First-principles data

With r²SCAN, we obtain for a neutral Cu monovacancy (next to 8 Al) in intermetallic IrCu5Al6 [No. 47] (24-atom cell) a DOS within ~0.4 eV of EF of 0.221 states/eV per atom.
Calculations on Ga substituting for Al in In2AlP3 [P-3m1] (1 in 4) with vdW-DF-C09 yield a DOS within ~0.4 eV of EF of 0.420 states/eV per atom.
Calculations on 1T-PdSe2 [P-3m1] with SCAN yield a DOS within ~0.4 eV of EF of 0.347 states/eV per atom.
Calculations on Mo at the Ta position (8-fold site) in hexagonal Ta5Si3 [No. 193] (1 in 20) with PBE yield a DOS within ~0.4 eV of EF of 0.607 states/eV per atom.
Calculations on Mn3Co3Pt2 [P4mm] with PBEsol (remark: not the ground state) yield a DOS within ~0.4 eV of EF of 1.115 states/eV per atom, a spin polarization near the Fermi level of -29.14 % and a maximum local spin moment of 3.464 μB.
Calculations on the magnesium indium arsenide Mg10InAs [No. 38] with PBE yield a DOS within ~0.4 eV of EF of 0.352 states/eV per atom.
With LAK, we obtain for B at the C position (next to 2 C and 2 Si) in SiC [No. 8] (1 in 15) a DOS within ~0.4 eV of EF of 0.042 states/eV per atom.
With r²SCAN, we obtain for WMo3Se2Te6 [Pm] a DOS within ~0.4 eV of EF of 0.299 states/eV per atom.
Calculations on a neutral Na monovacancy in sodium iron arsenide NaFeAs [No. 129] (24-atom cell) with PBEsol yield a DOS within ~0.4 eV of EF of 0.649 states/eV per atom.
Calculations on Ge at the Ga position in intermetallic BaCu2Ga [No. 166] (12.5% Ge) with PBE yield a DOS within ~0.4 eV of EF of 0.524 states/eV per atom.
With r2SCAN+rVV10, we obtain for Al at the Sn position (site 3 of 3) in copper tin oxide CuSn3O4 [No. 99] (8.33% Al) a DOS within ~0.4 eV of EF of 0.113 states/eV per atom.
With PBEsol, we obtain for Li substituting for Pt in L12 ScPt3 [Pm-3m] (16.7% Li) (remark: doubtful) a DOS within ~0.4 eV of EF of 0.317 states/eV per atom.
With PBEsol, we obtain for the thorium ruthenium boride ThRu2B2 [No. 70] a DOS within ~0.4 eV of EF of 0.361 states/eV per atom.
Calculations on P at the O position (site 1 of 4) in tungsten rhenium oxide W2ReO9 [No. 65] (1 in 18) with PBEsol yield a DOS within ~0.4 eV of EF of 0.076 states/eV per atom.
Calculations on RuCoAl4 [R-3m] with PBEsol yield a DOS within ~0.4 eV of EF of 0.507 states/eV per atom.
With PBEsol, we obtain for Sb substituting for Pb (site 1 of 3) in PbGe [P3m1] (1 in 12) a DOS within ~0.4 eV of EF of 0.447 states/eV per atom.